Computed values

Within DFT-PBEsol, the band of the Si-H stretch of SiH bonded to three Si (one mode per cell) at the reacting site after the step SiH2Cl2(g) → SiHCl2* + H* (at the two atoms of one dimer (bare Si and bare Si)) on clean 2×1-reconstructed Si(001) surface (simulation cell of 2.4 nm²) (remark: the product may have lower forms) is found to have an avg. bond length (stretching bonds) of 1.507 Å. The band of the antisymmetric N-H stretch of weakly hydrogen-bonded NH2 bonded to Hf and Si (one mode per cell) at the reacting site after the step N-H* + Hf(OMe)4 → N-Hf(OMe)3* + MeOH on β-Si3N4(0001) with 6.0 NH2 and 6.0 NH per nm² (1.5 nm² cell) was studied in DFT-PBEsol (remark: the product may have lower forms), where its avg. bond length (stretching bonds) equals 1.022 Å. The band of the O-H stretch of OH bonded to Si (2 modes per cell) at the reacting site before the step O-H* + Ru(EtCp)(dmpd) → O-Ru(EtCp)* + Hdmpd (dmpd = 2,4-dimethylpentadienyl) on α-cristobalite SiO2(101) with 4.9 single silanols per nm² (1.6 nm² cell) was studied in rev-vdW-DF2, where its avg. bond length (stretching bonds) equals 0.976 Å. The band of the O-H stretch of OH bonded to two Hf (one mode per cell) at the reacting site after the step OH* + CF3COOH → O2CCF3* + H2O on hydroxylated (-111) face of monoclinic-phase HfO2 with singly coordinated OH at 2.3 nm⁻² and bridging OH at 2.3 nm⁻² (simulation cell of 1.3 nm²) was studied in DFT-PBEsol (remark: the product may have lower forms), where its avg. bond length (stretching bonds) equals 0.972 Å. The band of the Hf-O stretch of O bonded to two Al and Hf (mixed with the skeletal bend at Al bonded to six O; Al-O stretch of O bonded to two Al and Hf; one mode per cell) at the reacting site after the step O-H* + HfI4 → O-HfI3* + HI on hydroxyl-covered (0001) face of alpha-Al2O3 with 15.3 bridged OH groups/nm² (simulation cell of 1.4 nm²) was studied in rev-vdW-DF2 (remark: the product may have lower forms), where its avg. bond length (stretching bonds) equals 1.963 Å.